Simulation summary

formula & case & theory & remark & result \\
\hline
bare Ru(0001) vs. monoclinic ZrO2(-111) hydroxylated to 4.5 nm⁻² bridging OH & initial uptake of (1,3-cyclohexadiene)(p-cymene)ruthenium with no inhibitor, precursor partial pressure 10 Pa & transition-state theory on r2SCAN+rVV10 (no better than guessing on published processes) & this method missed its lab check on sticking probabilities; first steps on ideal surfaces, not a film's selectivity; the limits are for a further step that takes 1 s or no time; this approach missed its lab check on selectivity; uptake on Ru(0001) may be too high; uptake on ZrO2 may be too low & lower limit of log10 of the uptake rate on Ru(0001) over that on ZrO2 (150 °C) 4.9; lower limit of log10 of the uptake rate on Ru(0001) over that on ZrO2 (250 °C) 5.1; lower limit of log10 of the uptake rate on Ru(0001) over that on ZrO2 (350 °C) 5.1; upper limit of log10 of the uptake rate on Ru(0001) over that on ZrO2 (150 °C) 13.4; upper limit of log10 of the uptake rate on Ru(0001) over that on ZrO2 (250 °C) 13.7; upper limit of log10 of the uptake rate on Ru(0001) over that on ZrO2 (350 °C) 14.6 \\
clean W(110) surface & reaction Mo(cht)(CO)3 → C10H7MoO3* + H* (by C-H scission; Mo(cht)(CO)3 = tricarbonyl(cycloheptatriene)molybdenum) at a full inhibitor layer of aniline (bound by aniline → C6H6N* + ½ H2; 2.7 per nm²), less one molecule per cell,, supercell area 1.48 nm², p_gas = 10 Pa & transition-state theory on r2SCAN+rVV10 & not checked against measurements; assumes that the H is carried off; with estimated vibrations & log10 of the net rate per site in s⁻¹, ignoring competing reactions (150 °C) 4.2; log10 of the net rate per site in s⁻¹, ignoring competing reactions (250 °C) 4.1; log10 of the net rate per site in s⁻¹, ignoring competing reactions (350 °C) 4.1 \\
pristine TiN(100) & reaction C6H5S* + H2 → PhSH + H* at a full inhibitor layer of benzenethiol (bound by PhSH → C6H5S* + ½ H2; 2.8 per nm²), supercell area 1.78 nm², p_gas = 10 Pa & transition-state theory on rev-vdW-DF2//r2SCAN+rVV10 & r2SCAN+rVV10 missed its lab check on layers' densities and losses; other bonds change too & Arrhenius activation energy of desorption of the gaseous product (250 °C) 1.27 eV; log10 of the rate constant of desorption of the gaseous product in s⁻¹ (250 °C) 5.8 \\
pair of bare Mo(110) and, as its reference, amorphous HfO2 with 6.7 OH/nm² & initial uptake of MoOCl4 with no inhibitor, precursor partial pressure 10 Pa & transition-state theory on rev-vdW-DF2//r2SCAN+rVV10 (no better than guessing on published processes) & this method missed its lab check on sticking probabilities; first steps on ideal surfaces, not a film's selectivity; one patch of a glass that a learned potential made; the limits are for a further step that takes 1 s or no time; this approach missed its lab check on selectivity; uptake on HfO2 may be too low; uptake on Mo(110) may be too high & lower limit of log10 of the uptake rate on Mo(110) over that on HfO2 (550 °C) 3.5; upper limit of log10 of the uptake rate on Mo(110) over that on HfO2 (550 °C) 5.3 \\